a-SiO2 with 4.1 surface OH sites per nm², band of the bend of OH bonded to Si (mixed with the Si-O stretch of OH bonded to Si; motion of the slab's own bonds; the higher in wavenumber of 2 such; one mode per cell) at the reacting site before the step O-H* + SiHCl3 → O-SiHCl2* + HCl, A_cell = 1.5 nm² by PBEsol (remark: not checked against measurements; one small patch, and a learned potential made the glass; less sure, as it couples to atoms that were held) -> infrared intensity (per cell, field normal to the surface) 76 km/mol
clean (2 × 1) Si(001) surface, band of the rock of SiH2 bonded to two Ge (one mode per cell) at the reacting site after the step SiH2(g) → SiH2* (at neighbouring atoms of two dimers in one row (bare Ge and bare Ge)), A_cell = 2.4 nm² by rev-vdW-DF2 (remark: not checked against measurements; the product may have lower forms) -> infrared intensity (per cell, field normal to the surface) 0.5 km/mol
hydroxylated α-Al2O3(0001), with 15.3 bridging OH per nm², band of the bend of OH bonded to two Al (mixed with the rock of CH3 bonded to Si; the lower in wavenumber of 2 such; 2 modes per cell) at the reacting site after the step O-H* + SiMe2(NMe2)2 → O-SiMe2(NMe2)* + HNMe2, 1.4 nm² cell by rev-vdW-DF2 (remark: not checked against measurements; the product may have lower forms; less sure, as it couples to atoms that were held) -> infrared intensity (per cell, field normal to the surface) 18 km/mol
β-Si3N4(0001) surface terminated with 6.0 NH2 and 6.0 NH per nm², band of the bend of NH bonded to two Si (mixed with the antisymmetric Si-N stretch of NH bonded to two Si; one mode per cell) at the reacting site after the step N-H* + Hf(NEtMe)4 → N-Hf(NEtMe)3* + HNEtMe, A_cell = 1.5 nm² by PBEsol (remark: not checked against measurements; the product may have lower forms) -> infrared intensity (per cell, field normal to the surface) 20 km/mol
otherwise H-passivated (110) surface of Ge, band of the Ge-Si stretch of SiH bonded to two Cl and Ge (one mode per cell) at the reacting site after the step SiH2Cl2(g) → SiHCl2* + H* (at two bonded surface atoms (bare Ge and bare Ge)), A_cell = 1.4 nm² by PBEsol (remark: not checked against measurements; the product may have lower forms) -> infrared intensity (per cell, field normal to the surface) 0.3 km/mol
AlN(10-10) with 1 ML NH2 atop surface Al and 1 ML H atop surface N (one per site), band of the rock of NH2 bonded to Al (the higher in wavenumber of 2 such; one mode per cell) at the reacting site after the step N-H* + Hf(NMe2)4 → N-Hf(NMe2)3* + HNMe2, A_cell = 0.9 nm² by PBEsol (remark: not checked against measurements; the product may have lower forms; less sure, as it couples to atoms that were held; rough, from few k-points) -> infrared intensity (per cell, summed over both in-plane directions) 100 km/mol
OH-covered monoclinic HfO2(-111) (2.3 terminal OH nm⁻², 2.3 bridging OH nm⁻²), band of the torsion of OH bonded to Hf (one mode per cell) at the reacting site before the step O-H* + ZnEt2 → O-ZnEt* + C2H6, A_cell = 1.3 nm² by rev-vdW-DF2 (remark: not checked against measurements) -> infrared intensity (per cell, field normal to the surface) 15 km/mol